First-principles data

[r²SCAN on HSE06 geometries] 4H-SiC (space group P63mc), Ta on Si's site, 4H polytype, charge -1, spin 1, on the quasi-cubic site of Si, about C3v symmetry, nucleus: Ta with 5 C at 2.07 to 2.77 Å, part of the defect and with the most spin (remark: transition-metal guests' couplings missed their lab check; the orbital term is left out, and may be large; the isotropic part lacks core polarization; in a test radical the isotropic part was over 25% off the all-electron value): dipolar hyperfine coupling constant of ¹⁸¹Ta (T in A∥ = a_iso + 2T) = 11.1 MHz
[HSE06] monoclinic ZrO2 (space group P21/c), La on Zr's site next to Ta on Zr's site, charge +1, spin 1/2, about C1 symmetry, nucleus: Ta with 7 O at 1.90 to 2.33 Å, part of the defect, 2.12 Å from the atom with the most spin (remark: transition-metal guests' couplings missed their lab check; a lower, rearranged state exists; the isotropic part lacks core polarization; in a test radical the isotropic part was over 25% off the all-electron value): dipolar hyperfine coupling constant of ¹⁸¹Ta (T in A∥ = a_iso + 2T) = 2.79 MHz
[DD-PBE0 on HSE06 geometries] ordered Hf0.5Zr0.5O2 (space group Pc), Ga–Ta defect pair (Ga_Hf–Ta_Hf), polar orthorhombic phase, Hf and Zr in alternate (001) planes, charge -1, spin 1/2, about C1 symmetry, nucleus: Ta with 7 O at 1.98 to 2.33 Å, part of the defect and with the most spin (remark: transition-metal guests' couplings missed their lab check; the orbital term is left out, and may be large; the isotropic part lacks core polarization): dipolar hyperfine coupling constant of ¹⁸¹Ta (T in A∥ = a_iso + 2T) = -75.7 MHz
[DD-PBE0 on HSE06 geometries] monoclinic HfO2 (space group P21/c), Ta on Hf's site next to Y on Hf's site, charge +1, spin 1/2, about C1 symmetry, nucleus: Ta with 7 O at 1.90 to 2.20 Å, part of the defect, 3.71 Å from the atom with the most spin (remark: transition-metal guests' couplings missed their lab check; the isotropic part lacks core polarization): dipolar hyperfine coupling constant of ¹⁸¹Ta (T in A∥ = a_iso + 2T) = 0.17 MHz